Calculated properties

| Formula | Space group | Case | Theory | Result |
|---|---|---|---|---|
| NaSr3GaSb2Te2 | P21/c | - | r²SCAN+rVV10 | net spin moment 0.0 μB per atom |
| 3R-CuAlO2 | - | neutral Cu vacancy (VCu), Cu-rich | r²SCAN | formation energy 1.1 eV |
| Li2V7Si4S16 | P1 | - | r²SCAN+rVV10 | modulus of rigidity (G) 40 GPa; Young's modulus of elasticity 102 GPa |
| TiWC2(10-14) surface | R-3m | - | r²SCAN | specific surface energy 1.5 J m⁻² |